Crystal; Case; Method; Remark; Activation energy E_a [eV]; Back-reaction barrier from the surface-bound products [eV]
amorphous SiO2 surface with 4.1 OH groups per square nanometer; "reaction O-H* + O-InEt2* → (O)2InEt* + C2H6 (later ligand exchange; following O-H* + InEt3 → O-InEt2* + C2H6; the grafted In is bonded to one O and one OH of the surface), 1.45 nm² cell"; r2SCAN+rVV10; "this method missed its lab check on barriers; one patch of a glass that a learned potential made"; 1.27; 1.50